DFT results

Compound	Space group	Functional	Result
Ca12IrPb4	Im-3m	DFT-r2SCAN	total magnetic moment per atom 0.0 μ_B/atom
Ba2Sc2O5	Ima2	PBE0	atomic volume 16 Å3/atom
NbAl12(0001)	R-3	RPBE	energy of nitrogen adsorption with the revised Perdew–Burke–Ernzerhof (RPBE) functional -1.13 eV
Li6Mg6In6Te17Se	P1	DFT-HSE06	calculated E_g 2.5 eV